Simulation summary

methylated a-SiO<sub>2</sub> representing SiOCH, with surface densities of 2.8 nm⁻² for Si-CH<sub>3</sub> and 1.4 nm⁻² for OH, (1,3-cyclohexadiene)(p-cymene)ruthenium adsorbed on a full inhibitor layer of acetic acid (bound by AcOH + OH* → C2H3O2* + H2O; 0.7 per nm²), in-plane cell area 1.45 nm² by optB88-vdW//r2SCAN+rVV10 (remark: not checked against measurements; one patch of a glass that a learned potential made; the slab may have a lower form) → non-dissociative adsorption energy (negative if bound) -1.06 eV
amorphous Si<sub>3</sub>N<sub>4</sub> with 4.3 NH<sub>2</sub> and 4.3 NH per 100 Å² of surface, MoF6 adsorbed on a full inhibitor layer of acetic acid (bound by AcOH + NH2* → C2H3O2* + NH3; 4.3 per nm²), in-plane cell area 1.16 nm² by HSE06-D3(BJ)//r2SCAN+rVV10 (remark: not checked against measurements; its electronic state is in doubt; one patch of a glass that a learned potential made; the slab has a lower form) → non-dissociative adsorption energy (negative if bound) -0.32 eV
clean Ru(0001), H2O adsorbed on a full inhibitor layer of butanethiol (bound by BuSH → C4H9S* + ½ H2; 5.7 per nm²), in-plane cell area 1.57 nm² by r2SCAN+rVV10 (remark: this method missed its lab check on layers' densities and losses) → non-dissociative adsorption energy (negative if bound) -0.24 eV
clean Cu(111), tris(dimethylamino)(methyl)silane adsorbed, in-plane cell area 0.88 nm² by RPBE//r2SCAN+rVV10 (remark: not checked against measurements) → non-dissociative adsorption energy (negative if bound) 1.43 eV
amorphous HfO2 with 6.7 OH per nm², tetrakis(dimethylamido)hafnium adsorbed on a full inhibitor layer of pyrrole (bound by pyrrole + OH* → C4H4N* + H2O; 3.3 per nm²), 1.19 nm² cell by r2SCAN+rVV10 (remark: not checked against measurements; one patch of a glass that a learned potential made) → non-dissociative adsorption energy (negative if bound) -0.98 eV
clean W(110), trimethylaluminium adsorbed on a full inhibitor layer of butanethiol (bound by BuSH → C4H9* + S* + ½ H2; 2.7 per nm²), in-plane cell area 1.48 nm² by optB88-vdW//r2SCAN+rVV10 (remark: not checked against measurements) → non-dissociative adsorption energy (negative if bound) -1.03 eV
clean Mo(110), bis(ethylcyclopentadienyl)ruthenium adsorbed on a full inhibitor layer of bis(dimethylamino)dimethylsilane (bound by SiMe2(NMe2)2 → SiC6H17N2* + ½ H2; 2.0 per nm²), less one molecule per cell,, in-plane cell area 1.54 nm² by optB88-vdW//r2SCAN+rVV10 (remark: not checked against measurements) → non-dissociative adsorption energy (negative if bound) -2.05 eV
bare TiN(100), bis(ethylbenzene)molybdenum adsorbed on a full inhibitor layer of butanethiol (bound by BuSH → C4H9S* + ½ H2; 5.6 per nm²), 1.78 nm² cell by optB88-vdW//r2SCAN+rVV10 (remark: not checked against measurements; a structure isn't fully relaxed; its electronic state is in doubt; the reference layer relaxed to a lower form) → non-dissociative adsorption energy (negative if bound) -0.81 eV
clean Co(0001), MoF6 adsorbed, in-plane cell area 0.84 nm² by r2SCAN+rVV10 → non-dissociative adsorption energy (negative if bound) -1.83 eV
amorphous Al<sub>2</sub>O<sub>3</sub> with 7.2×10¹⁴ OH/cm², W(CO)6 adsorbed on a full inhibitor layer of (dimethylamino)trimethylsilane (bound by SiMe3(NMe2) + H* → SiC3H9* + C2H7N; 2.7 per nm²), less one molecule per cell,, in-plane cell area 1.11 nm² by rev-vdW-DF2//r2SCAN+rVV10 (remark: not checked against measurements; one patch of a glass that a learned potential made; the slab has a lower form) → non-dissociative adsorption energy (negative if bound) -0.50 eV
amorphous TiO2 with 4.1 OH per nm², H2 adsorbed on a full inhibitor layer of acetic acid (bound by AcOH + OH* → C2H3O2* + H2O; 4.1 per nm²), 1.46 nm² cell by HSE06-D3(BJ)//r2SCAN+rVV10 (remark: r2SCAN+rVV10 missed its lab check on layers' densities and losses; one patch of a glass that a learned potential made) → non-dissociative adsorption energy (negative if bound) -0.09 eV